With binary-encounter-Bethe (BEB) theory on Hartree-Fock orbitals with an ωB97M-V threshold, we obtain for gaseous Cu(C2H4) (name: (ethylene)copper) (remark: not checked against measurements; Hartree-Fock's electronic state may differ from DFT's) an electron-impact ionisation rate coefficient for Maxwellian electrons at kT = 2 eV of 1.5e-15 m³/s, an electron-impact ionisation rate coefficient for Maxwellian electrons at kT = 3 eV of 5.8e-15 m³/s, an electron-impact ionisation rate coefficient for Maxwellian electrons at kT = 5 eV of 2.1e-14 m³/s and an electron-impact ionisation rate coefficient for Maxwellian electrons at kT = 10 eV of 7.4e-14 m³/s. With DFT-HSE06, we obtain for a vacancy of In in InGaZnO4 in P2/m (Ga and Zn ordered in rows, charge 0, spin 1/2, on the In site with 6 O at a mean 2.19 Å, about C1 symmetry, nucleus: Ga with 4 O at 1.80 to 1.97 Å, 2.31 Å from the atom with the most spin) (remark: the state is in doubt; the isotropic part lacks core polarization) a ⁶⁹Ga isotropic hyperfine coupling of -14.0 MHz and a ⁶⁹Ga anisotropic hyperfine parameter b (A∥ = a + 2b) of 0.69 MHz. Calculations on the isolated neutral N–Ta diatomic system (lowest electronic state found, head-on collision, by centre-of-mass energy) with scalar-relativistic ωB97M-V (remark: not checked against measurements) yield a classical turning point at 300 eV of 0.658 Å, a classical turning point at 1000 eV of 0.4573 Å and a classical turning point at 3000 eV of 0.3081 Å. With r²SCAN on r²SCAN+rVV10 geometries, we obtain for a surface Mo atom (bonded to 2 O, H and 10 Mo; 1.1 Å below the adsorbate-free surface's top heavy atom) beside reacted GeH4 (split into GeH3 (on Mo) and H (on Mo)) on Mo(110), with half a layer of O in threefold hollows (2×1) (coverage 0.89 per nm²) (remark: other products may be lower) an initial-state Bader charge of Mo (no core hole) of 0.73 e and a Bader charge of Mo with the core hole (hole charge included) of 0.26 e. Calculations on the reaction [C4H7O]* + Hf(NEtMe)4 → NEtMe* + [C4H7O]Hf(NEtMe)3* (Hf(NEtMe)4 = tetrakis(ethylmethylamido)hafnium) at a full inhibitor layer of butanal (bound by butanal → C4H7O* + ½ H2; 4.0 per nm²) on bare (110) face of tungsten (1.48 nm² cell, gas at 10 Pa) with transition-state theory on r²SCAN+rVV10 (remark: not checked against measurements; from a constrained structure, not a true saddle; the final products' energy is unknown; the top may be a constrained point on the way into the layer; with estimated vibrations) yield a log10 of the site-normalized net reaction rate in s⁻¹ at 150 °C, with competing channels neglected of -43.8, a log10 of the site-normalized net reaction rate in s⁻¹ at 250 °C, with competing channels neglected of -36.8 and a log10 of the site-normalized net reaction rate in s⁻¹ at 350 °C, with competing channels neglected of -32.1. With LAK on r²SCAN geometries, we obtain for an H atom (neighbours Zn at 1.71 Å (which has 3 O), Zn at 1.74 Å (4 O), In at 2.35 Å (3 O); nearest O at 2.82 and 2.83 Å) at an O vacancy holding one H (charge -1; as H on metal; the missing O was bonded to 1 In and 3 Zn; nearest metals Zn at 1.8 Å, Zn at 2.1 Å, In at 2.2 Å, Zn at 2.4 Å and Zn at 3.3 Å) in amorphous In-Zn-O with In:Zn = 1:1 (remark: such values missed their lab check, which had only other elements; a learned potential made the glass; it may ionize in a larger cell; metals trap two of the electrons, and in HSE06 such forms are almost never as stable as charge +1) a quadrupolar coupling C_Q(²H) of 0.045 MHz and an electric field gradient asymmetry parameter of 0.77. With HSE06 + one-dimensional multiphonon theory, we obtain for a tungsten interstitial defect (Wᵢ) in 4H-carborundum in No. 186 (net spin 0 μB at charge +4 and 1 μB at charge +3) (remark: an unsure charge correction; the repulsion is overstated; such values missed their lab check badly, and real capture can be far faster) a hole trapping cross-section at 300 K, direct multiphonon mechanism, trap charge +3 before capture of 8.4e-24 cm², a hole trapping cross-section at 450 K, direct multiphonon mechanism, trap charge +3 before capture of 1.1e-22 cm², a nonradiative hole capture coefficient at 300 K, direct multiphonon emission, for a centre initially in charge state +3 of 7.6e-17 cm³/s and an activation energy of the hole capture cross section near 300 K for charge state +3 of 0.18 eV. With transition-state theory on rev-vdW-DF2//r²SCAN+rVV10, we obtain for RuO4 adsorbed on a full inhibitor layer of methanesulfonic acid (bound by MeSO3H → CH3SO3* + ½ H2; 5.7 per nm²) on bare (0001) face of ruthenium (1.57 nm² cell) (remark: not checked against measurements; each molecule is taken to wait as the bound ion; the adsorbed precursor is ionized, so this holds only at about one per cell; with estimated vibrations) an Arrhenius activation energy E_a,des for desorption of the intact molecule, T = 250 °C of 1.40 eV, a common logarithm of k_des in s⁻¹ for the molecularly adsorbed species leaving intact at 150 °C of -1.3, a common logarithm of k_des in s⁻¹ for the molecularly adsorbed species leaving intact at 250 °C of 1.9 and a common logarithm of k_des in s⁻¹ for the molecularly adsorbed species leaving intact at 350 °C of 4.0. With HSE06 on r²SCAN+rVV10 geometries, we obtain for a (001)-oriented rock-salt SrO/BaO superlattice (1 and 1 cation planes in turn, stress-free, space group P4/mmm) (remark: not checked against measurements; its symmetry isn't settled) a computed energy band gap of 3.6 eV. Calculations on interstitially incorporated In in amorphous TiN (relaxed from the largest voids, mean over sites) with DFT-r2SCAN (remark: a learned potential made the glass) yield a Bader charge of In at its equilibrium site of 0.00 e, a volume of the Bader basin of In at its resting site of 21.3 Å³, a local moment on the In atom at its resting site of 0.0 μ_B and a shortest In–X distance (X = any atom), relaxed geometry of 2.17 Å. With transition-state theory on HSE06-D3(BJ)//r²SCAN+rVV10, we obtain for the reaction N-H* + Si(nBu)(OH)3 → N-Si(nBu)(OH)2* + H2O (Si(nBu)(OH)3 = butyltrihydroxysilane) on a-Si₃N₄ with 4.3 NH₂/nm² and 4.3 NH/nm² (1.16 nm² cell, gas at 10 Pa) (remark: r2SCAN+rVV10 missed its lab check on sticking probabilities; its edge-sharing tetrahedra may be unusually reactive; one patch of a glass that a learned potential made; the slab has a lower form; with estimated vibrations) a log10[k(250 °C)/s⁻¹] for the adsorbed precursor state reacting of -3.3. With r²SCAN+rVV10, we obtain for the reaction Si-O + H2S → Si-SH + H-O of one molecule with one Si-O bond in methylated silica glass (SiCOH) with three Si atoms for every two methyl groups (simulation cell Si₂₇C₁₈O₄₅H₅₄) (at one 1.63 Å bond picked for a low transition state, with the attacked Si bonded to 4 O, and the leaving O to 2 Si at an angle of 126° to the bond, with the molecule beside it, before it reacts) (remark: the glass is a bond-switching model) an attacked-Si Bader charge of 3.26 e, a QTAIM charge of the leaving O atom of -1.64 e, a Bader charge of the molecule-derived S of 0.07 e and a q_Bader(transferred H) of -0.02 e. Calculations on AlMe2Cl adsorbed on amorphous HfO2 with 6.7 OH per nm² (coverage 0.84 per nm², intact) with r²SCAN+rVV10 (remark: one small patch, and a learned potential made the glass) yield a Bader charge on the adsorbate (net, positive for electron loss) of 0.02 e and a vacuum level shift upon adsorption of 0.86 eV. Calculations on a missing aluminum atom (V_Al) in theta-aluminum(III) oxide in No. 12 (in its lowest form at each charge) with DFT-HSE06 (remark: not checked against measurements) yield a relaxation volume in charge state -1 with the Fermi level at the valence band maximum of -2.5 Å³ and a relaxation volume in charge state -1 with the Fermi level at the conduction band minimum of -9.7 Å³. Calculations on substitutional Ta_Hf defect at the (100) 180° domain wall of Pca2_1 HfO₂ (with the tetragonal pattern kept and the polar layers in register, charge +1, defect at (0, 0, 0) of the non-polar parent's cell, one defect per 51 Å² of wall, wall moving with oxygen staying in its cation tetrahedron) with PBEsol on r²SCAN+rVV10 geometries (remark: not checked against measurements; the fixed cell favours places midway through a step; depends on the cell's width; uncorrected for its images' field, which can attract the wall) yield an easier-direction activation barrier for a domain-wall step across the defect of 0.539 eV, a harder-direction activation barrier for a domain-wall step across the defect of 0.540 eV, an overall migration barrier of the domain wall past the defect in the easier direction of 0.539 eV and an overall DW propagation barrier across the defect site (harder direction) of 0.540 eV. Calculations on gaseous Fe(NO) (name: nitrosyliron) with ωB97X-D3(BJ) (remark: a ground state's spin is unsure) yield a Hirshfeld charge on Fe of 0.20 e, a Hirshfeld charge on the nitrosyl ligand of -0.20 e, a net Hirshfeld spin population at the Fe site of 4.33 and a Hirshfeld spin population on the nitrosyl ligand of -1.33.